Calculated properties

compound	space group	case	functional	¹⁴N NQCC [MHz]	Voronoi spin population of the atom [electrons]
wurtzite aluminium nitride	No. 186	Si–S complex (Si_Al–S_N), charge +1, spin 1/2, about Cs symmetry, nucleus: N with 1 Si at 1.77 Å and 3 Al at 1.91 to 1.94 Å, 1.77 Å from the atom with the most spin, mean of 2 alike	r²SCAN on HSE06 geometries	0.94	0.076